- IrCo5 (Amm2), +2% biaxial strain in the (100) plane: DFT-PBE net magnetic moment 1.39 μB per atom
- PtCo2O4 (Imma, no. 74): DFT-PBE (remark: not the ground state) net magnetic moment 0.82 μB per atom
- Ga2Hg2Mn (Fmmm, no. 69), (001)-plane biaxial strain: -3.6%, cell clamped out of plane: DFT-PBEsol (remark: not the ground state) net magnetic moment 0.20 μB per atom
- FeRu (Cmmm, no. 65): DFT-PBE net magnetic moment 1.68 μB per atom